First-principles data

With ωB97M-V//PBE0-D3(BJ), we obtain for the gas-phase reaction TiH(OMe)3 → Ti(OMe)2 + MeOH (remark: not checked against measurements; unsure, as CCSD(T) disagrees) a heat of reaction at 298 K (ΔH, negative if exothermic) of 254.7 kJ/mol, a ΔGr at 298 K and 1 bar of 206 kJ/mol, a ΔGr at 500 K and 1 bar of 169 kJ/mol and a ΔGr at 700 K and 1 bar of 133 kJ/mol.

Calculations on an O atom (bonded to 3 In and 1 Zn; 3.13 Å from the defect) at interstitial H (charge -1; as a hydroxyl; nearest metals Ga at 2.4 Å, Zn at 2.5 Å, In at 2.6 Å, Zn at 2.7 Å and Ga at 3.1 Å) in amorphous mixed oxide of indium, gallium and zinc in the atomic proportions 2:1:1 with HSE06 on r²SCAN geometries (remark: such values missed their lab check; a learned potential made the glass; metals trap two of the electrons, and in HSE06 such forms are almost never as stable as charge +1; includes a lasting rearrangement of the glass) yield a C_Q(¹⁷O) of -1.97 MHz.

With r²SCAN molecular dynamics, we obtain for one impact of a neutral 25 eV He atom on clean W(100) surface (incident along the normal, on a line that passes 0.35 Å from W 1.5 Å below the top and 1.87 Å from W 3.1 Å below the top, slab at 0 K, depths below the host's highest atom, negative above it) (remark: one trajectory, not a mean) a potential energy change at 76.4 fs of 1.81 eV.

Calculations on the gas-phase reaction Mo(NtBu)2F2 → Mo(NtBu)2F + F with a collision-limit estimate on ωB97M(2)//PBE0-D3(BJ) (remark: not checked against measurements) yield an upper-limit estimate of log10(k∞ / s⁻¹) at T = 200 °C of -40.3, an upper-limit estimate of log10(k∞ / s⁻¹) at T = 300 °C of -30.1 and an upper-limit estimate of log10(k∞ / s⁻¹) at T = 400 °C of -23.0.

With PBEsol, we obtain for a free-standing [110] NW (diameter 1.72 nm) of Pt (Fm-3m) (43 atoms per repeat) a mean change in bond length after relaxation, relative to the as-cut structure of -0.7 % and a maximum transverse internuclear separation d_max in the wire of 16.1 angstrom.

Calculations on a substitutional fluorine dopant (F_Si) in diamond cubic Si (Fd-3m) (neutral, 1 unpaired electron, F relaxed off the site, like an interstitial beside a vacancy, 1e20 defects/cm³) with r²SCAN + T-matrix and Boltzmann transport (remark: this method missed its lab check; leaves out scattering by the defect's spin or reorientation; rough, as its spin state depends on the k-points; rough, as an atom is too loosely held to be harmonic) yield an average phonon-defect scattering rate at 1 THz of 1.0 ns⁻¹, an average phonon-defect scattering rate at 1.5 THz of 12 ns⁻¹, an average phonon-defect scattering rate at 2 THz of 290 ns⁻¹, an average phonon-defect scattering rate at 3 THz of 150 ns⁻¹, an average phonon-defect scattering rate at 4 THz of 150 ns⁻¹ and an average phonon-defect scattering rate at 6 THz of 180 ns⁻¹.

Calculations on the reaction NH3* + Cl* → NH2* + HCl* on Hf/N-terminated HfN(100) with optB88-vdW//rev-vdW-DF2 (remark: the same calculation in rev-vdW-DF2 missed its lab check; the program warned about an electronic state; freeing the products takes more than this barrier; a lower minimum lies just before the saddle; a reactant or product has no intact minimum) yield an activation barrier from reactants adsorbed at infinite separation of 1.99 eV.

With PBEsol, we obtain for phosphorus substituted for silicon at the (131) twin boundary in C54-structured TiSi₂ (one solute atom per 0.73 nm², with a the shortest axis and c the longest) (remark: not checked against measurements) a Rice-Wang change in work of separation per solute atom, solute at its most stable site on either fracture surface (negative if embrittling) of -0.31 eV.